When the etch step (*O)3SiF + Cl2(g) → (*O)2SiClF + *OCl (Cl2 breaking the Si-O back bond) on amorphous SiO2 with 4.1 OH per nm² (at the Si that starts bonded to F at 1.58, O at 1.60, O at 1.61 and O at 1.63 Å, whose 1.63 Å bond breaks, 1.45 nm² cell) is calculated with HSE06-D3(BJ)//r2SCAN+rVV10 with a CCSD(T) cluster correction (remark: r2SCAN+rVV10 missed its lab check on barriers; a lower path may exist; one patch of a glass that a learned potential made; one site of one small amorphous model; the reference surface relaxed to a lower form; the surface is metastable, as it has a lower form), the activation barrier (from the adsorbed state) is 3.85 eV, the transition-state energy (relative to the separated reactants) is 3.41 eV, the reverse barrier is 2.69 eV and the overall barrier (largest rise from any state to a later one) is 3.85 eV.

When an In atom (bonded to 6 O; 3.37 Å from the defect) at an O vacancy holding two H (charge +2; as one H on metal and a hydroxyl; the missing O was bonded to 3 In and 1 Zn; nearest metals In at 1.8 Å, Zn at 2.0 Å, In at 2.4 Å, In at 2.6 Å and Ga at 3.5 Å) in glassy InGaZnO4 is calculated with LAK on r2SCAN geometries (remark: such values missed their lab check, which had only other elements; a learned potential made the glass; includes a lasting rearrangement of the glass), the quadrupole coupling C_Q of ¹¹⁵In is -237 MHz.

We ran RPBE ΔSCF on r2SCAN+rVV10 geometries on a C atom (bonded to 3 H and C; one of 3 alike) of intact adsorbed GaEt3 on (2×2)-O_hcp/Ru(0001) at θ_O = 0.25 (adsorption density 0.99 nm⁻²) (remark: not checked against measurements; at best metastable, as a reacted form is lower) and found that its core-level C 1s binding-energy shift (relative to C bonded to 3 H and C in gaseous GaEt3, after adding the adsorbate-free surface's work function) is -1.30 eV.